Calculated properties

r²SCAN run on P21/c monoclinic phase of Hf0.5Zr0.5O2 with Y dopants on 6.25% of cation sites and Ta co-dopants on 6.25%, epitaxially strained to the (001) plane of the polar phase at +2% biaxial strain, in its own lowest-energy orientation, single Hf14Zr14Y2Ta2O64 SQS (remark: not checked against measurements) finished: mean static dielectric constant at fixed strain = 19.4, static permittivity normal to the film at fixed strain, with its long axis in the film's plane and its twofold axis in the film's plane = 22.1, average high-frequency dielectric constant ε_∞ = 4.69, smallest principal value of ε_r^S (static) = 16.2, ε_2^S (static, ε_1^S ≤ ε_2^S ≤ ε_3^S, principal values) = 19.9, largest principal static ε_r at constant strain = 22.2
PBEsol run on strontium-doped HfO2, monoclinic P21/c polymorph, 3.12% cation-site substitution, 1.56% of O sites vacant as compensation, epitaxially strained to the (111) plane of the polar phase at 0% biaxial strain, in its own lowest-energy orientation, single Hf31SrO63 SQS (remark: not checked against measurements; the monoclinic phase is strongly distorted) finished: mean static dielectric constant at fixed strain = 25.9, static relative permittivity perpendicular to the film, strain fixed, long axis ~55° and twofold axis ~55° from the normal, normal in its acute angle = 21.2, average high-frequency dielectric constant ε_∞ = 4.88, smallest principal value of ε_r^S (static) = 16.3, ε_2^S (static, ε_1^S ≤ ε_2^S ≤ ε_3^S, principal values) = 23.1, largest principal static ε_r at constant strain = 38.3
PBEsol run on tetragonal (P42/nmc) ZrO2 with La on 3.12% of the cation sites and F on 1.56% of the anion sites, stress-free, one quasi-random Zr31LaO63F cell (remark: the same calculation in r2SCAN+rVV10 missed its lab check) finished: mean static dielectric constant at fixed strain = 53.5, smallest principal value of ε_r^S (static) = 20.4, ε_2^S (static, ε_1^S ≤ ε_2^S ≤ ε_3^S, principal values) = 69.9, largest principal static ε_r at constant strain = 70.1
LDA run on monoclinic (P21/c) HfO2 with Gd on 6.25% of the cation sites and F on 3.12% of the anion sites, stress-free, one quasi-random Hf30Gd2O62F2 cell finished: mean static dielectric constant at fixed strain = 17.2, smallest principal value of ε_r^S (static) = 14.4, ε_2^S (static, ε_1^S ≤ ε_2^S ≤ ε_3^S, principal values) = 17.8, largest principal static ε_r at constant strain = 19.5
PBEsol run on polar orthorhombic (Pca21) HfO2 with Sc on 6.25% of the cation sites and W on 3.12% of the cation sites, zero stress, one Hf29Sc2WO64 special quasirandom structure (SQS) finished: mean static dielectric constant at fixed strain = 23.1, ε_a at fixed strain (static, long axis) = 20.4, κ along b (static, fixed strain) = 25.6, polar-axis (c) static dielectric constant, strain-clamped = 23.4
r²SCAN run on aluminum-doped HfO2, monoclinic P21/c polymorph, 6.25% cation-site substitution, 1.56% of O sites vacant as compensation, epitaxially strained to the (111) plane of the polar phase at +3% biaxial strain, in its own lowest-energy orientation, single Hf30Al2O63 SQS (remark: not checked against measurements) finished: mean static dielectric constant at fixed strain = 18.9, zero-frequency out-of-plane permittivity, strain-clamped, with long axis roughly 55° and twofold axis roughly 55° from the film normal and the normal in the obtuse monoclinic angle = 18.0, average high-frequency dielectric constant ε_∞ = 4.55, smallest principal value of ε_r^S (static) = 15.4, ε_2^S (static, ε_1^S ≤ ε_2^S ≤ ε_3^S, principal values) = 18.7, largest principal static ε_r at constant strain = 22.5
LDA run on monoclinic (P21/c) HfO2 with Ti on 6.25% of the cation sites, clamped to the polar phase's (001) plane at -1% biaxial strain, in its own lowest orientation, one quasi-random Hf30Ti2O64 cell (remark: not checked against measurements) finished: mean static dielectric constant at fixed strain = 18.0, strain-clamped static relative permittivity normal to the film, longest cell axis out of plane and unique twofold axis in plane = 14.9, average high-frequency dielectric constant ε_∞ = 5.16, smallest principal value of ε_r^S (static) = 14.5, ε_2^S (static, ε_1^S ≤ ε_2^S ≤ ε_3^S, principal values) = 19.2, largest principal static ε_r at constant strain = 20.4
PBEsol run on La-doped polar orthorhombic Hf0.5Zr0.5O2 (Pca2₁) with La on 6.25% of cation sites and charge-compensating vacancies on 1.56% of O sites, (001)-oriented film at -3% biaxial strain, single Hf15Zr15La2O63 special quasirandom structure (remark: not checked against measurements) finished: mean static dielectric constant at fixed strain = 23.4, static dielectric constant normal to the film at fixed strain = 26.2, average high-frequency dielectric constant ε_∞ = 5.33, ε_a at fixed strain (static, long axis) = 20.4, κ along b (static, fixed strain) = 23.7, polar-axis (c) static dielectric constant, strain-clamped = 26.2
PBEsol run on P21/c monoclinic phase of Hf0.5Zr0.5O2 with Ga dopants on 9.38% of cation sites and V co-dopants on 9.38%, zero stress, one Hf13Zr13Ga3V3O64 special quasirandom structure (SQS) finished: mean static dielectric constant at fixed strain = 22.4, smallest principal value of ε_r^S (static) = 17.4, ε_2^S (static, ε_1^S ≤ ε_2^S ≤ ε_3^S, principal values) = 23.7, largest principal static ε_r at constant strain = 26.2
HSE06 run on P21/c-phase ZrO2 doped with calcium (3.12% of cations), with oxygen vacancies on 1.56% of oxygen sites for charge compensation and on another 1.56% without compensation, zero stress, one Zr31CaO62 special quasirandom structure (SQS) (remark: not checked against measurements) finished: mean static dielectric constant at fixed strain = 19.2, average high-frequency dielectric constant ε_∞ = 4.62, smallest principal value of ε_r^S (static) = 16.3, ε_2^S (static, ε_1^S ≤ ε_2^S ≤ ε_3^S, principal values) = 19.9, largest principal static ε_r at constant strain = 21.3
r2SCAN+rVV10 with PBEsol's Born charges and ε∞ run on SrTiO3 perovskite, film orientation: (001), biaxial strain: -2%, space group: I4cm, axes: pseudocubic with a ≤ b, single domain, fixed strain, 0 K (remark: this method missed its lab check; the cell is polar, so this may be a frozen ferroelectric's response; omits the quantum motion that keeps real SrTiO3 non-polar) finished: average static dielectric constant = 88.6, static dielectric constant ε_s normal to the film plane = 56.7, static dielectric constant ε_0 in the a direction = 105, total (electronic + ionic) dielectric constant along b = 105, static dielectric tensor component ε_cc = 56.7
PBEsol run on Sn-substituted Pca2₁ HfO2, 6.25% of cation sites, zero stress, one Hf30Sn2O64 special quasirandom structure (SQS) finished: mean static dielectric constant at fixed strain = 22.2, ε_a at fixed strain (static, long axis) = 19.6, κ along b (static, fixed strain) = 24.3, polar-axis (c) static dielectric constant, strain-clamped = 22.7
r2SCAN+rVV10 with PBEsol's Born charges and ε∞ run on anatase-type TiO2 containing 1 oxygen vacancy and 2 Ti-site B for every 8 formula units, lowest-energy configuration found, relaxed to zero stress, space group P1, parent anatase axes with a ≤ b, single domain at 0 K and constant strain (remark: this method missed its lab check; the anatase cell is probably only metastable) finished: average static dielectric constant = 27.9, static dielectric constant ε_0 in the a direction = 37.9, total (electronic + ionic) dielectric constant along b = 33.6, static dielectric tensor component ε_cc = 12.3
LDA run on m-phase Hf0.5Zr0.5O2 (P21/c) with a titanium content of 6.25% of all cations, epitaxially strained to the (001) plane of the polar phase at +3% biaxial strain, in its own lowest-energy orientation, single Hf15Zr15Ti2O64 SQS (remark: not checked against measurements) finished: mean static dielectric constant at fixed strain = 19.7, static permittivity normal to the film at fixed strain, with its long axis in the film's plane and its twofold axis in the film's plane = 22.4, average high-frequency dielectric constant ε_∞ = 5.25, smallest principal value of ε_r^S (static) = 16.4, ε_2^S (static, ε_1^S ≤ ε_2^S ≤ ε_3^S, principal values) = 20.4, largest principal static ε_r at constant strain = 22.4
r2SCAN+rVV10 with PBEsol's Born charges and ε∞ run on rutile TiO2, (111) film at -2% biaxial strain, space group C2/m, the ideal rutile cell's axes a ≤ b, single domain at 0 K and fixed strain (remark: this method missed its lab check; functionals disagree on whether it's polar; undoped rutile TiO2 comes out much too soft) finished: average static dielectric constant = 314, static dielectric constant ε_s normal to the film plane = 650, static dielectric constant ε_0 in the a direction = 292, total (electronic + ionic) dielectric constant along b = 292, static dielectric tensor component ε_cc = 359
r2SCAN+rVV10 run on polar orthorhombic (Pca21) HfO2 with Y on 6.25% of the cation sites and Nb on 6.25% of the cation sites, (001)-oriented film at +2% biaxial strain, single Hf28Y2Nb2O64 special quasirandom structure (remark: not checked against measurements) finished: mean static dielectric constant at fixed strain = 24.7, static dielectric constant normal to the film at fixed strain = 25.0, average high-frequency dielectric constant ε_∞ = 4.79, ε_a at fixed strain (static, long axis) = 20.8, κ along b (static, fixed strain) = 28.5, polar-axis (c) static dielectric constant, strain-clamped = 25.0
r²SCAN run on La-doped polar orthorhombic Hf0.75Zr0.25O2 (Pca2₁) with La on 6.25% of cation sites and charge-compensating vacancies on 1.56% of O sites, zero stress, one Hf23Zr7La2O63 special quasirandom structure (SQS) finished: mean static dielectric constant at fixed strain = 23.5, ε_a at fixed strain (static, long axis) = 20.9, κ along b (static, fixed strain) = 24.8, polar-axis (c) static dielectric constant, strain-clamped = 24.9
LDA run on monoclinic (P21/c) ZrO2 with Sc on 6.25% of the cation sites, compensating vacancies on 1.56% of the O sites and uncompensated vacancies on 3.12% of the O sites, stress-free, one quasi-random Zr30Sc2O61 cell (remark: not checked against measurements; the gap is narrow, which makes responses unsure) finished: mean static dielectric constant at fixed strain = 20.0, average high-frequency dielectric constant ε_∞ = 6.17, smallest principal value of ε_r^S (static) = 16.8, ε_2^S (static, ε_1^S ≤ ε_2^S ≤ ε_3^S, principal values) = 20.8, largest principal static ε_r at constant strain = 22.5
r2SCAN+rVV10 with PBEsol's Born charges and ε∞ run on Ge-alloyed anatase TiO2 with 3 Ge on the Ti sublattice per 8 formula units, single stress-free SQS cell, P2, axes as in undistorted anatase, a ≤ b, mechanically clamped monodomain at 0 K (remark: this method missed its lab check) finished: average static dielectric constant = 24.4, static dielectric constant ε_0 in the a direction = 26.5, total (electronic + ionic) dielectric constant along b = 26.5, static dielectric tensor component ε_cc = 20.0
r2SCAN+rVV10 run on tetragonal (P42/nmc) ZrO2 with Ce on 12.5% of the cation sites, clamped to the polar phase's (111) plane at -2% biaxial strain, in its own lowest orientation, one quasi-random Zr28Ce4O64 cell (remark: this method missed its lab check) finished: mean static dielectric constant at fixed strain = 44.5, static relative permittivity perpendicular to the film plane, strain held fixed, 4-fold axis inclined about 55° to the normal = 59.5, smallest principal value of ε_r^S (static) = 20.4, ε_2^S (static, ε_1^S ≤ ε_2^S ≤ ε_3^S, principal values) = 38.8, largest principal static ε_r at constant strain = 74.2
PBEsol run on Fe-doped polar orthorhombic Hf0.5Zr0.5O2 (Pca2₁) with Fe on 18.8% of cation sites and charge-compensating vacancies on 4.69% of O sites, zero stress, one Hf13Zr13Fe6O61 special quasirandom structure (SQS) (remark: the gap is narrow, which makes responses unsure; an electronic state is unsure) finished: mean static dielectric constant at fixed strain = 27.0, ε_a at fixed strain (static, long axis) = 24.5, κ along b (static, fixed strain) = 28.3, polar-axis (c) static dielectric constant, strain-clamped = 28.1
r2SCAN+rVV10 with PBEsol's Born charges and ε∞ run on perovskite (SrTiO3)_4 containing 1 substitutional Ba at Sr positions, (001) film clamped to the lattice of SrMoO3, space group Pmm2, pseudocubic axes a ≤ b, single domain at 0 K and fixed strain (remark: this method missed its lab check; for one orientation of the dopants; the cell is polar, so this may be a frozen ferroelectric's response; omits the quantum motion that keeps real SrTiO3 non-polar) finished: average static dielectric constant = 132, static dielectric constant ε_s normal to the film plane = 238, static dielectric constant ε_0 in the a direction = 79.1, total (electronic + ionic) dielectric constant along b = 79.1, static dielectric tensor component ε_cc = 238
PBEsol run on La-doped polar orthorhombic Hf0.5Zr0.5O2 (Pca2₁) with La on 12.5% of cation sites and charge-compensating vacancies on 3.12% of O sites, (001)-oriented film at +2% biaxial strain, single Hf14Zr14La4O62 special quasirandom structure (remark: not checked against measurements; the polar phase is strongly distorted) finished: mean static dielectric constant at fixed strain = 30.8, static dielectric constant normal to the film at fixed strain = 35.4, average high-frequency dielectric constant ε_∞ = 5.19, ε_a at fixed strain (static, long axis) = 24.4, κ along b (static, fixed strain) = 32.5, polar-axis (c) static dielectric constant, strain-clamped = 35.4
r2SCAN+rVV10 run on tetragonal (P42/nmc) Hf0.5Zr0.5O2 with Ge on 6.25% of the cation sites, clamped to the polar phase's (001) plane at -1% biaxial strain, in its own lowest orientation, one quasi-random Hf15Zr15Ge2O64 cell (remark: this method missed its lab check) finished: mean static dielectric constant at fixed strain = 46.9, ε_⊥ at constant strain (4-fold axis in-plane) = 56.1, smallest principal value of ε_r^S (static) = 17.9, ε_2^S (static, ε_1^S ≤ ε_2^S ≤ ε_3^S, principal values) = 54.3, largest principal static ε_r at constant strain = 68.6